Compound  Space group  Case  Method  Remark  Result
diamond cubic Si  Fd3̄m  Au–N complex (AuSi–NSi), spin magnetic moments of 2 and 1 μB in charge states 0 and -1, respectively  HSE06  the spin is unsure; such values missed their lab check  E(q = 0, Req of q = -1) − E(q = 0, Req of q = 0) 0.17 eV; Huang–Rhys factor on the q = 0 potential energy surface, starting from the q = -1 structure 11; energy of the effective phonon mode at charge 0, 1D configuration coordinate for the 0/-1 transition 15 meV; E(q = -1, Req of q = 0) − E(q = -1, Req of q = -1) 0.15 eV; Huang–Rhys factor on the q = -1 potential energy surface, starting from the q = 0 structure 10; energy of the effective phonon mode at charge -1, 1D configuration coordinate for the 0/-1 transition 14 meV
near-interface O vacancy complexed with 2 H atoms at a-SiO₂/β-Ga₂O₃(2̄01)  -  1.0 Å on the β-Ga₂O₃ side of interface 1  HISS  one site in one model; not checked against measurements  Eb relative to 2 free H atoms (positive if bound), at fixed charge q = 0 6.26 eV; binding energy (positive if bound) relative to 2 free H atoms (Fermi level at the CBM of β-Ga2O3) 6.26 eV
the reactant complex of the gas-phase protolysis MoH2Cp2 + HBr → MoHCp2Br + H2  -  singlet  ωB97X-D3(BJ)  -  entropy minus the summed entropies of the isolated reactants, all at 1 bar and 298 K -130.9 J/(mol K); sum of Hirshfeld charges on the atoms of the first reactant 0.10 e
cubic diamond (C)  -  Ag at a substitutional site (AgC), charge 0, spin 3/2, about Td symmetry, nucleus: C with 4 C at 1.52 to 1.55 Å, 3.93 Å from the atom with the most spin, mean of 12 alike  r2SCAN on HSE06 geometries  in a test radical the isotropic part was over 25% off the all-electron value  isotropic ¹³C hyperfine coupling constant 12.7 MHz; dipolar part of the ¹³C hyperfine interaction, (A∥ − A_iso)/2 1.53 MHz
HfO₂ (amorphous, 6.7 surface F per nm²)  -  C atom (bonded to 2 H and 2 C; one of 2 alike) of intact adsorbed Ru(EtCp)2, adsorbed at an areal density of 0.84/nm²  HSE06 ΔSCF on r2SCAN+rVV10 geometries  not checked against measurements; one small patch, and a learned potential made the glass; the surface is metastable, as it has a lower form  core-level C 1s binding-energy shift (relative to C bonded to 2 H and 2 C in gaseous Ru(EtCp)2) -0.21 eV
TaF₅* → TaF₄* + F* step on Si-terminated TaSi₂(101̄2) at a CH₃ precoverage of 6.5 nm⁻²  -  1.53 nm² of surface per periodic cell  optB88-vdW//rev-vdW-DF2  the same calculation in rev-vdW-DF2 missed its lab check on clean surfaces' barriers; the surface itself rearranges; the layer rearranges into a higher form than its reference, and a lower one may exist; getting through the layer probably has a higher barrier; it binds differently on the clean surface  change in transition-state energy from the clean surface, with both energies relative to the gas 0.42 eV
a-InZnO (In:Zn = 5:1)  -  In atom (bonded to 5 O at 2.05 to 2.21 Å), pristine structure from quench run 7  HSE06 on r2SCAN geometries  such values missed their lab check, which had only other elements; a learned potential made the glass; the sign means little, as η is near 1  indium-115 quadrupolar coupling C_Q 139 MHz
Ge(110) whose top-layer Ge atoms each carry one F  -  etch step (*Ge)(*GeF)2GeF + MeOH(g) → (*Ge)(*GeF)2Ge(OCH3) + HF(g) (MeOH replacing F), simulation cell with a 1.36 nm² cross-section parallel to the surface  RPBE//r2SCAN+rVV10  not checked against measurements  initial-state adsorption energy E_ads (negative values indicate binding) -0.12 eV; energy of reaction between the separated reactants and the separated products 0.22 eV; reaction energy from the separated reactants to the adsorbed products, before desorption 0.31 eV; E_des of the gaseous product -0.09 eV